First-principles data

## the gas-phase dissociation W(CO)2(NH3) → W(CO)(NH3) + CO
ωB97M-V//ωB97X-D3(BJ) results
remark: not checked against measurements
D_0: 1.86 eV

## the gas-phase dissociation Ru(CO)2(CNMe) → Ru(CO)2 + CNMe, CNMe: methyl isocyanide
r2SCAN-D4//ωB97X-D3(BJ) results
remark: not checked against measurements
D_0: 2.01 eV

## SiBr + Br channel of gas-phase SiBr2 dissociation
ωB97M-V//ωB97X-D3(BJ) results
remark: not checked against measurements
D_0: 3.70 eV

## the gas-phase dissociation n-C3F7I → CF3CFCF2I + F, parent molecule: heptafluoro-1-iodopropane
r2SCAN-D4//ωB97X-D3(BJ) results
remark: not checked against measurements
D_0: 4.71 eV

## gas-phase dissociation MoMeF2 → MoMeF + F
r2SCAN-D4//ωB97X-D3(BJ) results
remark: not checked against measurements
D_0: 5.45 eV

## gas-phase dissociation HiPr-fmd → iPr-fmd + H, parent molecule: N,N'-diisopropylformamidine
r2SCAN-D4//ωB97X-D3(BJ) results
remark: not checked against measurements
D_0: 3.86 eV

## gas-phase dissociation SiF3(NMe2) → SiF2(NMe2) + F
ωB97M-V//ωB97X-D3(BJ) results
remark: not checked against measurements
D_0: 6.99 eV

## vapor-phase AuCl(NH3) splitting into neutral AuCl and NH3 fragments
PBE0-D3(BJ)//ωB97X-D3(BJ) results
remark: not checked against measurements
D_0: 1.99 eV

## gas-phase dissociation TaMe5 → TaMe4 + CH3
CCSD(T)//ωB97X-D3(BJ) results
remark: not checked against measurements; a structure keeps a stray imaginary mode
D_0: 2.42 eV

## vapor-phase LaI2(OH) splitting into neutral LaI2 and OH fragments
r2SCAN-D4//ωB97X-D3(BJ) results
remark: not checked against measurements
D_0: 5.39 eV

## gas-phase dissociation SiCpCl3 → SiCl3 + Cp
B2GP-PLYP-D3(BJ)//ωB97X-D3(BJ) results
remark: not checked against measurements
D_0: 3.24 eV

## gas-phase dissociation SiMe(NH2)3 → SiMe(NH2)2 + NH2
B2GP-PLYP-D3(BJ)//ωB97X-D3(BJ) results
remark: not checked against measurements
D_0: 4.71 eV